Computed values

- orthorhombic HfN2Ta (Pbcm): OFR2 density 14.63 g/cm³, states at Fermi level 0.30 per eV per atom
- orthorhombic Cd2O4Sn: r2SCAN+rVV10 density 7.70 g/cm³, energy above competing phases -18 meV/atom, cohesive energy 4.12 eV/atom
- monoclinic CuNb2Si2 (C2/m): r2SCAN volume 14.5 Å³/atom
- GSAG (Al3Gd3O12Sc2): r2SCAN (on a learned potential's structures, which DFT didn't relax again where its forces were small, with any size correction from that potential's own relaxations) migration barrier for interstitial H along the easiest path 0.577 eV
- Ti3Zn2In2 (Cmmm): r2SCAN density 6.70 g/cm³, energy above competing phases 86 meV/atom, cohesive energy 3.31 eV/atom, states at Fermi level 0.55 per eV per atom
- LuFe2Co (R-3m), (0001) surface: r2SCAN surface energy 2.00 J/m2
- coesite (O2Si): DD-RSH-CAM calculated band gap 10.51 eV [expt.: O2Si (phase not stated): band gap = 8.8 eV (approximate value)]
- Fe4Si (I4/m): r2SCAN largest atomic moment 2.62 μB, magnetisation 2.01 T, size of the spin polarisation at Fermi level 26 %, lead of parallel spins over the best other order 154 meV per magnetic atom
- orthorhombic Ba2NO3P (Pnma): r2SCAN volume 16.0 Å³/atom
- triclinic O16RuZn15 (P1): r2SCAN density 5.79 g/cm³, energy above competing phases 90 meV/atom, cohesive energy 3.81 eV/atom
- orthorhombic SSiY2 (Cmcm): r2SCAN volume 21.5 Å³/atom
- orthorhombic Ce2Ni3Si5 (Ibam): r2SCAN bulk modulus 128 GPa
- X2-Lu2SiO5 (C2/c), Ti on Lu's site: the study of a defect in HSE06 (with r2SCAN's lattice and size correction) defect's donor level by HSE06, below the conduction-band bottom 2.84 eV, defect's acceptor level by HSE06, above the valence-band top 5.42 eV, defect's deepest level by HSE06, from the nearer band edge 2.84 eV
- monoclinic Fe3Ir2 (C2/m): r2SCAN density 14.09 g/cm³, energy above competing phases 99 meV/atom, cohesive energy 5.74 eV/atom, states at Fermi level 0.61 per eV per atom
- tetragonal Ag6GaMg2 (P4_2/mnm): r2SCAN+rVV10 magnetic moment 0.00 μB/atom
- orthorhombic La3O6V(2 0 1) slab (Cmc2_1): r2SCAN+U surface energy 0.95 J/m2
- rhombohedral Al2AuPr (R-3m): r2SCAN (remark: 4f moments left out) magnetic moment 0.00 μB/atom
- triclinic FeO28Ta8Zn7 (P1): r2SCAN shear modulus 54 GPa, Young's modulus 143 GPa
- hexagonal S2ScTl (P6_3/mmc): r2SCAN density-of-states mass of the electrons 4.19 mₑ, density-of-states mass of the holes 0.48 mₑ, electrons' least distance to the next band, among the states near their edge 0.00 eV, electron mass in the lightest direction 0.98 mₑ, electron mass in the heaviest direction 1.67 mₑ, distance from the electrons' edge to the other spin's 0.00 eV
- monoclinic Ca23GeHf4O32(1 1 0) slab (Cm): r2SCAN surface energy 0.77 J/m2
- tetragonal Al4FeIr3 (P4/mmm): r2SCAN volume 12.9 Å³/atom
- rhombohedral GaTe (R-3m): the RPA on parting layers (on PBEsol's orbitals, with r2SCAN+D4's spacing and relaxation) exfoliation energy by the RPA 14.7 meV/Å²
- hexagonal Ga3Gd (P6_3/mmc): r2SCAN bulk modulus 76 GPa
- Zn7Mo6O24 (P-1): r2SCANh magnetic moment 0.00 μB/atom